DFT results

ZrPd6Bi (P4/mmm) / vdW-DF-cx / D(E) averaged from about 0.4 eV below to about 0.4 eV above E_F: 0.439 states/eV per atom
TiNbW2N4 (Amm2), O substituting for N (next to 2 Nb, 1 Ti and 3 W), 1 in 12 / r2SCAN+rVV10 / D(E) averaged from about 0.4 eV below to about 0.4 eV above E_F: 0.345 states/eV per atom